crystal	symmetry	theory	bulk modulus B [GPa]
Zn$_5$Y$_2$Ge	Cmcm	r²SCAN	88
Y2Ni16Ga	R3m	r²SCAN	170
Zn$_4$Au	I4/m	r²SCAN	110
CaS2	I4/mcm	r²SCAN	60
Sb4Te2Se	R-3m	r²SCAN+rVV10	33
Rh$_2$Ni$_6$Mn	C2/m	r²SCAN	195
Sr$_2$CN$_2$I$_2$	C2/m	r²SCAN+rVV10	17
Sc$_4$As$_2$PSe	P2/m	r²SCAN	94